Computed values

Compound, Symmetry, Case, Theory, Remark, Distance from Pd to As (the 4 nearest As) [Å]
zinc-blende GaAs, F-43m, "Pd on Ga's site, charge -1", HSE, "rough, as its electronic state depends on the k-points", 2.43